DFT results

CaVO2 (No. 12) by r²SCAN => atomic volume 12 Å³ per atom
CsNaMgCdBi2 (No. 25) by PBEsol => atomic volume 35 Å³ per atom
Ir2As5O12 (No. 12) by PBEsol => atomic volume 12 Å³ per atom
HfTi2Cu4Si4 (Imm2), -1% biaxial strain in the (010) plane by PBEsol => atomic volume 14 Å³ per atom
NbSn3Se7Te (No. 156) by rev-vdW-DF2 => atomic volume 25 Å³ per atom
Rh4Sb4SeS3 (No. 146), +3% biaxial strain in the (0001) plane by PBEsol => atomic volume 19 Å³ per atom
IrCo6Ag5 (No. 65) by PBEsol => atomic volume 13 Å³ per atom
CsScS2 (P63/mmc) by HSE06 => atomic volume 26 Å³ per atom